First-principles data

Al₀.₆₇Sc₀.₃₃N, layered hexagonal, buckling suppressed by constraint, Y dopant on 16.7% of cation sites, lattice-matched in plane to wurtzite (0001), biaxially strained by 0%, one SQS supercell (Al₂₄Sc₁₆Y₈N₄₈) / HSE06 on r2SCAN+rVV10 geometries (remark: not checked against measurements) / valence band maximum relative to that of the wurtzite film, aligned at the anions 1.15 eV / energy of the lowest unoccupied state measured from the wurtzite film's, with the anions as the common reference -0.78 eV
layered hexagonal (held flat) AlN with Zn on 16.7% of the cation sites and Si on 16.7% of the cation sites, clamped to the wurtzite phase's (0001) plane at -3% biaxial strain, one quasi-random Al32Zn8Si8N48 cell / HSE06 on r2SCAN+rVV10 geometries (remark: not checked against measurements) / valence band maximum relative to that of the wurtzite film, aligned at the anions -0.03 eV / energy of the lowest unoccupied state measured from the wurtzite film's, with the anions as the common reference -0.65 eV
GaN in the flat-layer P6_3/mmc-type hexagonal structure (planarity imposed), with Ca on 8.33% and Si on 8.33% of cation sites, lattice-matched in plane to wurtzite (0001), biaxially strained by -2%, one SQS supercell (Ga₄₀Ca₄Si₄N₄₈) / HSE06 on r2SCAN+rVV10 geometries (remark: not checked against measurements) / valence band maximum relative to that of the wurtzite film, aligned at the anions 0.04 eV / energy of the lowest unoccupied state measured from the wurtzite film's, with the anions as the common reference -0.60 eV
AlN in the flat-layer P6_3/mmc-type hexagonal structure (planarity imposed), with Zn on 8.33% and Ti on 8.33% of cation sites, lattice-matched in plane to wurtzite (0001), biaxially strained by -1%, one SQS supercell (Al₄₀Zn₄Ti₄N₄₈) / HSE06 on r2SCAN+rVV10 geometries (remark: not checked against measurements) / valence band maximum relative to that of the wurtzite film, aligned at the anions 1.02 eV / energy of the lowest unoccupied state measured from the wurtzite film's, with the anions as the common reference 0.36 eV
GaN in the flat-layer P6_3/mmc-type hexagonal structure (planarity imposed), with Ca on 16.7% and Si on 16.7% of cation sites, lattice-matched in plane to wurtzite (0001), biaxially strained by -2%, one SQS supercell (Ga₃₂Ca₈Si₈N₄₈) / HSE06 on r2SCAN+rVV10 geometries (remark: not checked against measurements) / valence band maximum relative to that of the wurtzite film, aligned at the anions 0.09 eV / energy of the lowest unoccupied state measured from the wurtzite film's, with the anions as the common reference -0.79 eV
layered hexagonal (held flat) AlN with Ca on 16.7% of the cation sites and Zr on 16.7% of the cation sites, clamped to the wurtzite phase's (0001) plane at -2% biaxial strain, one quasi-random Al32Ca8Zr8N48 cell / HSE06 on r2SCAN+rVV10 geometries (remark: not checked against measurements) / valence band maximum relative to that of the wurtzite film, aligned at the anions 0.14 eV / energy of the lowest unoccupied state measured from the wurtzite film's, with the anions as the common reference -0.14 eV